DFT results

compound & symmetry & system & theory & density of states within about 0.2 eV of the Fermi level [states/eV per atom] & mean Fermi velocity [10⁵ m/s] & energy relative to the unstrained cell [meV/atom] & mean in-plane stress, positive in tension [GPa] \\
\hline
MoTaN2 & P-3m1 & under biaxial strain of +0.8% in the (10-10) plane & GGA-PBEsol & 0.395 & 6.133 & 2.760 & 5.889 \\